DFT results

optB88-vdW predicts that a Pb atom occupying a vanadium lattice site (Pb_V) in L12 VCo3 (1 in 8) has a density of states within about 0.4 eV of the Fermi energy of 1.121 states/eV per atom. HSE06 hybrid DFT predicts that Sr3Si2As4(001) surface (No. 15) (12.4 Å film) (remark: doubtful: it includes the strain energy of another functional's geometry) has a surface energy σ of 0.44 J/m2. optB88-vdW gives BaZnSi (No. 194) a density of states within about 0.4 eV of the Fermi energy of 0.384 states/eV per atom. HSE06 hybrid DFT gives a Mn atom occupying a Hg lattice site (Mn_Hg) in HgTe (No. 154) (1 in 12) a lattice parameter a of 4.619 Å, a cell parameter along the c axis of 10.40 Å, a ⟨dNN⟩ (dopant site, 2-fold coordination) of 2.761 Å and a relative variation of the volume per atom of -2.027 %. r2SCAN meta-GGA gives Co substituting for Si in Bi4Si3O12 (I-43d) (1 in 6) a lattice parameter a of 10.35 Å, a ⟨dNN⟩ (dopant site, 4-fold coordination) of 1.777 Å and a relative variation of the volume per atom of 1.266 %. r2SCAN meta-GGA predicts that CuAl2AsSe2 (No. 119) has an E_form of -0.70 eV per atom. HSE06 hybrid DFT predicts that Cd substituting for In (10-fold site) in Zn2In3 (P63/mmc) (1 in 18) has a density of states within about 0.4 eV of the Fermi energy of 0.337 states/eV per atom. MACE-MPA-0 (machine-learned potential) predicts that the (10-10) surface of Ta2Co3Si (P63/mmc) (12.5 Å film) has a surface energy σ of 2.94 J/m2.